Relaxed structures from a DFT study of Be on Al's site next to Li on Al's site in AlN (P63mc)

They can include metastable forms, forms that only their symmetry keeps from distorting, and reference structures, such as a clean host or a free molecule. Many lattices were held, and may come from another functional. Learned potentials proposed many of the starting structures, and made any amorphous part.

A supercell with the defect (78 Al, 1 Be, 1 Li and 80 N atoms, charge -1, net moment 2 μB), relaxed in HSE06:
160
Lattice="-12.4285 0 0 6.2142 -5.3817 9.9579 -1.5536 13.4542 0" pbc="T T T"
Al -6.187 1.793 0.015
Al -3.104 1.799 -0.001
Al -10.861 9.897 0
Al -7.788 9.897 0
Al -1.554 9.864 0
Be -9.34 12.487 0.05
N -10.883 -0.913 1.909
N -7.768 -0.916 1.86
N -4.66 -0.894 1.903
N -1.557 -0.897 1.902
N -6.207 1.799 1.904
N -3.111 1.8 1.902
N -0.015 1.799 1.905
N -10.884 4.495 1.905
N -7.754 4.5 1.907
N -4.661 4.485 1.896
N -1.557 4.486 1.897
N -9.321 7.172 1.902
N -6.209 7.183 1.899
N -3.109 7.174 1.897
N -0.004 7.177 1.899
N -10.876 9.856 1.905
N -7.766 9.858 1.903
N -4.66 9.868 1.899
N -1.559 9.857 1.903
N -9.319 1.794 2.119
Al -7.718 0.832 2.462
Al -10.926 0.863 2.479
Al -4.655 0.894 2.491
Al -1.562 0.897 2.487
Al -9.319 3.648 2.482
Al -6.214 3.592 2.494
Al -3.108 3.592 2.491
Al -0.003 3.59 2.488
Al -10.88 6.288 2.488
Al -7.76 6.292 2.491
Al -4.663 6.279 2.485
Al -1.554 6.279 2.484
Al -9.321 8.97 2.487
Al -6.213 8.975 2.492
Al -3.112 8.969 2.49
Al 0.001 8.971 2.487
Al -10.858 11.665 2.456
Al -7.787 11.663 2.456
Al -4.665 11.661 2.488
Al -1.558 11.652 2.483
N -9.322 -1.796 4.38
N -6.214 -1.795 4.376
N -3.108 -1.799 4.392
N -0.005 -1.797 4.387
N -7.765 0.895 4.379
N -4.66 0.898 4.391
N -1.558 0.897 4.39
N 1.546 0.896 4.389
N -9.321 3.597 4.39
N -6.212 3.591 4.394
N -3.108 3.59 4.393
N -0.003 3.592 4.392
N -7.765 6.284 4.392
N -4.664 6.275 4.378
N -1.552 6.277 4.379
N 1.552 6.284 4.393
N -9.319 8.968 4.389
N -6.209 8.97 4.394
N -3.111 8.968 4.39
N -0.002 8.967 4.39
Al -7.767 -0.907 4.967
Al -4.663 -0.903 4.978
Al -1.557 -0.9 4.982
Al 1.554 -0.906 4.97
Al -9.322 1.794 4.964
Al -6.212 1.796 4.978
Al -3.109 1.795 4.984
Al -0.007 1.797 4.979
Al -7.762 4.492 4.983
Al -4.659 4.491 4.991
Al -1.557 4.49 4.987
Al 1.548 4.49 4.981
Al -9.319 7.178 4.985
Al -6.207 7.176 4.993
Al -3.11 7.166 4.967
Al -0.006 7.175 4.986
Al -7.764 9.868 4.977
Al -4.661 9.865 5.001
Al -1.555 9.864 4.975
Al 1.555 9.867 4.971
N -3.108 7.158 6.843
N -6.213 -3.587 6.873
N -3.098 -3.596 6.91
N 0.001 -3.592 6.872
N 3.108 -3.588 6.873
N -7.767 -0.897 6.872
N -4.66 -0.901 6.874
N -1.548 -0.896 6.874
N 1.552 -0.899 6.875
N -6.214 1.795 6.877
N -3.107 1.793 6.882
N 0 1.798 6.878
N 3.107 1.794 6.868
N -7.768 4.484 6.88
N -4.658 4.488 6.887
N -1.557 4.49 6.884
N 1.553 4.487 6.879
N -9.319 7.174 6.885
N -6.203 7.165 6.883
N -0.008 7.173 6.885
Al -3.1 8.931 7.445
Al -6.209 -1.797 7.47
Al -3.102 -1.792 7.514
Al -0.005 -1.799 7.466
Al 3.109 -1.794 7.463
Al -7.767 0.897 7.464
Al -4.66 0.891 7.474
Al -1.553 0.895 7.475
Al 1.552 0.898 7.462
Al -6.209 3.593 7.475
Al -3.108 3.59 7.478
Al -0.006 3.596 7.473
Al 3.107 3.59 7.467
Al -7.758 6.282 7.484
Al -4.64 6.289 7.521
Al -1.577 6.289 7.508
Al 1.549 6.284 7.476
Al -6.218 8.959 7.515
Al 0.001 8.969 7.467
Al 3.113 8.973 7.473
N -1.352 -4.711 9.335
N -4.752 -4.548 9.364
N 1.566 -4.479 9.366
N 4.643 -4.479 9.371
N -6.217 -1.791 9.37
N 0 -1.801 9.37
N 3.106 -1.787 9.365
N -3.091 -1.696 9.367
N -4.671 0.909 9.371
N -1.538 0.917 9.372
N 1.551 0.901 9.364
N 4.658 0.901 9.366
N -6.212 3.594 9.373
N -3.108 3.584 9.373
N -0.006 3.605 9.37
N 3.101 3.586 9.367
N -7.772 6.261 9.378
N -4.615 6.294 9.402
N -1.595 6.303 9.39
N 1.543 6.287 9.374
Li -3.159 -3.583 9.776
Al -6.201 -3.601 9.95
Al -4.643 -0.905 9.949
Al -1.562 -0.891 9.953
Al 1.551 -0.895 9.953
Al 4.665 -0.896 9.953
Al -6.213 1.802 9.955
Al -3.107 1.793 9.955
Al 0.001 1.812 9.956
Al 3.105 1.795 9.954
Al 1.549 4.495 9.956
Al -6.18 7.177 9.952
Al -0.039 7.176 9.956
Al 3.111 7.178 9.954
